1. rutile modification of TiO2, (111) film, in-plane lattice fixed 25% of the way from stress-free to that of MoO2, C2/c structure: r2SCAN+rVV10 (remark: not checked against measurements) O-projected weight of the valence band edge 0.96, CBM Ti fraction 0.96
2. anatase TiO2 with 1 In for Ti and 1 Ta for Ti in 8 formula units, lowest arrangement found, stress-free, space group P-42m: r2SCAN+rVV10 (remark: not checked against measurements; its symmetry isn't settled) O-projected weight of the valence band edge 0.96, CBM Ti fraction 0.98
3. superlattice of alternating (001) layers of anatase TiO2 and SnO2, periodic 3/1 stack of cation planes, vanishing stress tensor, sp. gr. P-4m2: r2SCAN+rVV10 (remark: not checked against measurements) O-projected weight of the valence band edge 0.97, CBM Ti fraction 0.98
4. periodic (110) heterostructure of alternating B1-phase MgO and BeO layers, layer thicknesses of 1 and 1 cation planes, stress-free P21 structure: r2SCAN+rVV10 (remark: not checked against measurements; the rock-salt cell is probably only metastable) O-projected weight of the valence band edge 0.94, CBM O fraction 0.50, CBM Be fraction 0.34, CBM Mg fraction 0.16
5. perovskite-phase CaTiO3 with Zr occupying 3 of the Ti sites in 8 formula units, one SQS supercell relaxed to zero stress, P1 symmetry: r2SCAN+rVV10 (remark: not checked against measurements) O-projected weight of the valence band edge 0.96, CBM Ti fraction 0.92, CBM O fraction 0.06
6. rutile TiO2 with 2 Sc for Ti and 1 O vacancy in 8 formula units, lowest arrangement found, stress-free, space group Imm2: r2SCAN+rVV10 (remark: not checked against measurements) O-projected weight of the valence band edge 0.99, CBM Ti fraction 0.90, CBM O fraction 0.08
7. perovskite-phase BaTiO3 with Mg occupying 1 of the Ba sites in 8 formula units, unstressed P4mm structure: r2SCAN+rVV10 (remark: not checked against measurements) O-projected weight of the valence band edge 0.99, CBM Ti fraction 0.97
8. rutile TiO2 with 2 Ga_Ti and 1 V_O per 8-f.u. cell, epitaxial (001) film at a biaxial strain of 0%, most stable of the arrangements tested, Cm phase: r2SCAN+rVV10 (remark: not checked against measurements) O-projected weight of the valence band edge 0.98, CBM Ti fraction 0.88, CBM Ga fraction 0.06, CBM O fraction 0.06
9. perovskite SrTiO3/BaTiO3 (110) superlattice, alternating 1 and 1 cation layers, zero stress, space group Pm: r2SCAN+rVV10 (remark: not checked against measurements) O-projected weight of the valence band edge 0.99, CBM Ti fraction 0.93, CBM O fraction 0.05
10. rutile TiO2 with 2 Sc_Ti and 1 V_O per 8-f.u. cell, lowest-energy config. found, fully strained (101) epi film on RuO2, SG P1: r2SCAN+rVV10 (remark: not checked against measurements) O-projected weight of the valence band edge 0.98, CBM Ti fraction 0.90, CBM O fraction 0.08
11. perovskite-phase SrTiO3 with Zr occupying 4 of the Ti sites in 8 formula units, one quasi-random cell, stress-free, space group Cc: r2SCAN+rVV10 (remark: not checked against measurements) O-projected weight of the valence band edge 0.98, CBM Ti fraction 0.83, CBM Zr fraction 0.08, CBM O fraction 0.07
12. anatase-type TiO2 doped with 2 Ti-site Al and 2 O-site F per 8 formula units, lowest-energy config. found, stress σ = 0, s.g. P2221: r2SCAN+rVV10 (remark: not checked against measurements) O-projected weight of the valence band edge 0.96, CBM Ti fraction 0.98
13. rutile TiO2, (001) film clamped to the lattice of IrO2, space group P42/mnm: r2SCAN+rVV10 (remark: not checked against measurements) O-projected weight of the valence band edge 1, CBM Ti fraction 0.97
14. rutile TiO2 codoped with 1 Ga_Ti and 1 Cl_O per 8 f.u., minimum-energy configuration among those examined, no residual stress, sp. gr. Cm: r2SCAN+rVV10 (remark: not checked against measurements) O-projected weight of the valence band edge 0.92, Cl-projected weight of the valence band edge 0.07, CBM Ti fraction 0.90, CBM O fraction 0.08
15. perovskite-type SrTiO3 co-doped on the Ti sublattice with 1 Mg and 2 Nb per 8 formula units, lowest-energy config. found, stress σ = 0, s.g. P1: r2SCAN+rVV10 (remark: not checked against measurements; its symmetry isn't settled) O-projected weight of the valence band edge 0.96, CBM Ti fraction 0.72, CBM Nb fraction 0.20, CBM O fraction 0.07
16. perovskite CaTiO3 containing 1 Ca vacancy and 2 interstitial H per 8 formula units, lowest-energy config. found, stress σ = 0, s.g. P1: r2SCAN+rVV10 (remark: not checked against measurements) O-projected weight of the valence band edge 0.95, CBM Ti fraction 0.94
17. perovskite-phase SrTiO3 with Zr occupying 1 of the Ti sites in 4 formula units, (110) epilayer with 0% biaxial strain, sp. gr. P1: r2SCAN+rVV10 (remark: not checked against measurements; for one orientation of the dopants) O-projected weight of the valence band edge 0.97, CBM Ti fraction 0.91, CBM O fraction 0.07
18. periodic (111) heterostructure of alternating B1-phase MgO and BeO layers, periodic 5/1 stack of cation planes, vanishing stress tensor, sp. gr. C2/m: r2SCAN+rVV10 (remark: not checked against measurements) O-projected weight of the valence band edge 0.98, CBM O fraction 0.51, CBM Mg fraction 0.40, CBM Be fraction 0.09
19. layered perovskite Sr3Ti2O7 (Ruddlesden-Popper type) with Ca occupying 2 of the Sr sites in every 2 formula units, lowest arrangement found, stress-free, space group Cc: r2SCAN+rVV10 (remark: not checked against measurements) O-projected weight of the valence band edge 0.96, CBM Ti fraction 0.95
20. perovskite SrTiO3 with 2 Ga substituting for Ti and 1 O vacancy per 4 formula units, lowest arrangement found, stress-free, space group Amm2: r2SCAN+rVV10 (remark: not checked against measurements) O-projected weight of the valence band edge 0.97, CBM Ti fraction 0.85, CBM O fraction 0.12
21. perovskite-structured SrSnO3, +2% biaxial strain in the (110) film plane, Pnma symmetry: r2SCAN+rVV10 (remark: not checked against measurements) O-projected weight of the valence band edge 0.95, CBM O fraction 0.51, CBM Sn fraction 0.45
22. rutile TiO2, (100) film at -0.5% biaxial strain, space group Pnnm: r2SCAN+rVV10 (remark: not checked against measurements) O-projected weight of the valence band edge 0.96, CBM Ti fraction 0.96
23. rutile modification of TiO2, (001) film, in-plane lattice fixed 50% of the way from stress-free to that of WO2, I-4 structure: r2SCAN+rVV10 (remark: not checked against measurements) O-projected weight of the valence band edge 0.94, Ti-projected weight of the valence band edge 0.06, CBM Ti fraction 0.96
24. a (110) superlattice of rutile TiO2 and ZrO2, 1 and 3 cation planes in turn, stress-free, space group Pm: r2SCAN+rVV10 (remark: not checked against measurements) O-projected weight of the valence band edge 0.99, CBM Ti fraction 0.86, CBM O fraction 0.09, CBM Zr fraction 0.05